| crystal | symmetry | system | functional | theoretical energy band gap [eV] |
|---|---|---|---|---|
| LaV2O6 | C2/m | +1.5% biaxial strain in the (010) plane | HSE06 | 0.00 |